Simulation summary

With r2SCAN + Landauer transport, we obtain for Mg at the Σ3 (111)[1-10] symmetric tilt grain boundary in bcc W (W-site substitution, solute areal density 2.87 nm⁻²) (remark: this method missed its lab check on pure metals' clean boundaries; the functionals differ widely on the added resistance; may not be converged) an excess specific resistance relative to the clean boundary of -0.020 fΩ m², a resistance-area product of 1.45 fΩ m², a mean electron reflectance of 55.1 % and an areal Landauer conductance of 0.3794 ×10¹⁵ S/m².